DFT results

* simple cubic bismuth: r²SCAN+rVV10 ΔHf 0.1 eV atom⁻¹
* hexagonal FrNiI3 in P6_3/mmc: r²SCAN+U+rVV10 ΔHf -0.9 eV atom⁻¹
* monoclinic Y2PuN3 in C2/m: r2SCAN ΔHf -1.8 eV atom⁻¹
* trigonal Ta3VGa2C2 in P3m1: r2SCAN ΔHf -0.6 eV atom⁻¹
* orthorhombic VFe2Pd6 in Fmmm: r2SCAN ΔHf -0.2 eV atom⁻¹
* cubic LaRuP in P2_13: r2SCAN ΔHf -1.1 eV atom⁻¹
* orthorhombic NiRuIr in Ama2: r2SCAN ΔHf 0.0 eV atom⁻¹
* tetragonal Au2NiAl in P4mm: r2SCAN ΔHf -0.3 eV atom⁻¹
* orthorhombic Y4AuS3 in Cmmm: r2SCAN ΔHf -1.9 eV atom⁻¹
* hexagonal Y2CBi in P6_3/mmc: r2SCAN ΔHf -0.7 eV atom⁻¹
* tetragonal Ba2CaPbF8 in I4/mmm: r2SCAN ΔHf -3.8 eV atom⁻¹
* monoclinic La3Cu2Ge4 in C2/m: r2SCAN ΔHf -0.8 eV atom⁻¹
* tetragonal Ba12Sr3In in P4/mmm: r2SCAN ΔHf -0.1 eV atom⁻¹
* monoclinic Ag4In2Al in Cm: r2SCAN ΔHf 0.0 eV atom⁻¹
* orthorhombic SrCa2Ga in Pnma: r2SCAN ΔHf -0.3 eV atom⁻¹
* Zr2O(PO4)2 in Cmce: r2SCAN ΔHf -3.1 eV atom⁻¹